Compound, Space group, System, Functional, Result, experiment
BaRuIrGe2, I-4m2, "(100) surface, 8.5 Å film", PBEsol, E_surf 1.51 J m-2, -
ThIrSi3(100) surface, I4mm, 6.4 Å thick, HSE06, calculated E_g 0.00 eV, "bulk ThIrSi3 (tI10, I4mm): band gap 0 eV (a metal, no gap)"